* hexafluoroacetylacetone (enol) adsorbed on amorphous SiO2 with 2.1 OSiMe3 and 2.1 OH per nm², coverage 0.69 per nm², intact: r2SCAN+rVV10 (remark: not checked against measurements; one small patch, and a learned potential made the glass; the surface is metastable, as it has a lower form) adsorption energy (negative if bound) -0.68 eV
* OH adsorbed on hydroxylated monoclinic HfO2(001), with 7.6 bridging OH per nm², coverage 0.95 per nm², intact: HSE06-D3//r2SCAN+rVV10 (remark: not checked against measurements) adsorption energy (negative if bound) -1.25 eV
* CHF₃ on TiN(111) capped by 1 ML O in the N lattice sites of the next layer, undissociated, 1.08 molecules/nm²: vdW-DF2 (remark: not checked against measurements; an idealized termination) adsorption energy (negative if bound) -0.21 eV
* CNMe adsorbed on hydroxylated α-Al2O3(0001), with 15.3 bridging OH per nm², undissociated, 0.73 molecules/nm²: ωB97M-V//r2SCAN+rVV10 (remark: not checked against measurements) adsorption energy (negative if bound) -0.41 eV
* SiMe3(OH) adsorbed on bare anatase TiO2(101), undissociated, 0.86 molecules/nm²: ωB97M-V//r2SCAN+rVV10 (remark: not checked against measurements) adsorption energy (negative if bound) -1.37 eV
* H2S adsorbed on Si(111), with one Cl on each top Si atom, coverage 0.87 per nm², intact: ωB97M-V//r2SCAN+rVV10 (remark: not checked against measurements) adsorption energy (negative if bound) -0.15 eV
* Ir(MeCp)(chd) adsorbed on Ir(111) precovered with 7.4 O per nm², 1.61 nm² cell, chd: 1,3-cyclohexadiene: RPBE//rev-vdW-DF2 (remark: the same calculation in rev-vdW-DF2 missed its lab check on clean surfaces; an adsorbed state may be short-lived) adsorption energy (negative if bound) 0.58 eV, change in adsorption energy from the clean surface (positive if weaker) 0.04 eV
* C₂H₂ adsorbed on the Mo(321) surface: optB88-vdW//rev-vdW-DF2 (remark: the same calculation in rev-vdW-DF2 missed its lab check) adsorption energy (negative if bound) -3.67 eV, formation energy (against CH4(g) and H2(g)) 0.76 eV
* CO₂ adsorbed on Ru(0001) already carrying 11.8 O adatoms per square nanometre, lateral cell area: 1.02 nm²: RPBE//rev-vdW-DF2 (remark: the same calculation in rev-vdW-DF2 missed its lab check on clean surfaces) adsorption energy (negative if bound) 0.09 eV
* SiH₃Cl on Si-terminated NiSi₂(111): rev-vdW-DF2 (remark: this method missed its lab check) adsorption energy (negative if bound) -0.29 eV, formation energy (against SiH4(g), HCl(g) and H2(g)) -1.05 eV
* AlI₃* on Al/Co-terminated CoAl(110): r2SCAN+rVV10//rev-vdW-DF2 (remark: the same calculation in rev-vdW-DF2 missed its lab check; an adsorbate has partly split; the slab's lower magnetic state isn't used) adsorption energy (negative if bound) -3.90 eV, formation energy (against Al(s), HI(g) and H2(g)) -6.74 eV
* Ti(OiPr)4 adsorbed on amorphous InGaZnO4 with 6.9 OH per nm², undissociated, 0.43 molecules/nm²: RPBE-D3//r2SCAN+rVV10 (remark: not checked against measurements; partly dissociated, with a bond stretched by over 18%; one small patch, and a learned potential made the glass; the surface is metastable, as it has a lower form; a bond of the surface opens) adsorption energy (negative if bound) -2.36 eV
* Co(acac)2/Cu(111) (bare surface), undissociated, 0.67 molecules/nm²: vdW-DF2 (remark: the same calculation in r2SCAN+rVV10 missed its lab check) adsorption energy (negative if bound) -1.32 eV
* HI* on Co/Si-terminated CoSi₂(110): rev-vdW-DF2 (remark: this method missed its lab check; some starts fell apart, so it may be short-lived) adsorption energy (negative if bound) -0.53 eV
* CH₃CH(CH₃)OH adsorbed on the Ni(111) surface: RPBE//rev-vdW-DF2 (remark: the same calculation in rev-vdW-DF2 missed its lab check) adsorption energy (negative if bound) 0.09 eV, formation energy (against CH4(g), H2O(g) and H2(g)) 2.68 eV
* GaEt3 adsorbed on bare Rh(111), undissociated, 1.01 molecules/nm²: rev-vdW-DF2 (remark: the same calculation in r2SCAN+rVV10 missed its lab check; at best metastable, as a reacted form is lower in r2SCAN+rVV10) adsorption energy (negative if bound) -0.78 eV